We ran r²SCAN-L on orthorhombic Hf2ZrCo (Cmc21) and found that its average DOS within approximately ±0.2 eV of the Fermi level is 1.263 states/eV per atom.
We ran BEEF-vdW on monoclinic IrSi (P21/c) (biaxial ε_∥ = +2.4%, (001) plane) and found that its average DOS within approximately ±0.2 eV of the Fermi level is 0.094 states/eV per atom, its strain-induced change in total energy is 16.75 meV/atom and its average of the two in-plane principal stresses (tension taken as positive) is 7.742 GPa.
When Pb4Hg2S5Se (P3m1) is calculated with DFT (r2SCAN), the mass per unit volume is 6.265 g cm⁻³, the average nearest-neighbor distance is 2.714 Å, the lattice parameter a is 4.280 Å, the unit-cell parameter c is 24.55 Å and the mean bond length between the Pb site and its 4 nearest neighbours is 2.864 Å.
When CsHI2 (I4/mcm) (-1.5% uniaxial strain along [100]) is calculated with r²SCAN+SOC, the volume per atom is 43 Å³ per atom.
When VSn2TaTe7Se (Pm) is calculated with r²SCAN+rVV10, the reflectivity R(λ = 589 nm) is 40.49 %, the refractive index at 589 nm is 2.841, the optical constant k at λ = 589 nm is 2.084, the refractive index at 193 nm is 1.289 and the optical constant k at λ = 193 nm is 2.099.
We ran sX-LDA on monoclinic C2H6Cd (P21/c) (shear strain of +6.75% between the [010] and [100] directions) and found that its calculated bandgap is 4.0 eV.
When six-layer hexagonal BaRuO3 is calculated with hybrid DFT (HSE06), the calculated bandgap is 0.0 eV.
When orthorhombic ordered PbSe0.5Te0.5 (Pmn21) is calculated with rev-vdW-DF2, the E_form is -0.5 eV per atom.
When trigonal Co3CuInBi (P3m1) is calculated with WC, the average DOS within approximately ±0.2 eV of the Fermi level is 0.816 states/eV per atom, the spin polarization near the Fermi level is 4.82 % and the maximum local spin moment is 0.595 Bohr magnetons.
When monoclinic W2V2S5Te3 (Pm) is calculated with r²SCAN+D3(BJ), the E_form is -0.7 eV per atom.
We ran hybrid DFT (HSE06) on monoclinic La3AuO6 (P2/m) and found that its calculated lowest direct band-gap energy E_dir is 3.317 eV.
When tetragonal ScNbP2 (P4/mmm) is calculated with DFT (PBEsol) (remark: without LO-TO splitting), the highest phonon wavenumber at q = 0 (without LO–TO splitting) is 398 1/cm.
When tetragonal TiAg3 (I4/mmm) is calculated with EAM (force field), the volume per atom is 17 Å³ per atom.
When monoclinic InGa2AlAs4 (Pm) (uniaxially strained by +0.75% along [100]) is calculated with PET-OMat-S (machine-learned potential), the strain-induced change in total energy is 0.367 meV/atom and the longitudinal stress in uniaxial tension (+) or compression (−) is 0.636 GPa.
We ran GLLB-SC on orthorhombic SrS3 (Aea2) (biaxial ε_∥ = -1.2%, (001) plane) and found that its conduction-band effective mass is 0.84 m_0.
When tetragonal ZrV3 (P4/nmm) is calculated with SevenNet-l3i5 (machine-learned potential) (remark: without LO-TO splitting), the highest phonon wavenumber at q = 0 (without LO–TO splitting) is 243 1/cm.